Simulation summary

Calculations on CuGe₂As₃ [No. 44] with PET-OMAD-S (machine-learned potential) yield a lowest Γ-point phonon frequency excluding acoustic modes (imaginary reported as negative) of 58.28 cm⁻¹.

Calculations on NaF₃ [No. 166] with SevenNet-l3i5 (machine-learned potential) yield a lowest Γ-point phonon frequency excluding acoustic modes (imaginary reported as negative) of 162.8 cm⁻¹.

With GGA-PBEsol, we obtain for CrMgF₆ [No. 149] a lowest Γ-point phonon frequency excluding acoustic modes (imaginary reported as negative) of 139.4 cm⁻¹.

Calculations on AuCu2Sn3 [P-3m1] with PET-MAD-S 1.6 (machine-learned potential) yield a lowest Γ-point phonon frequency excluding acoustic modes (imaginary reported as negative) of 36.29 cm⁻¹.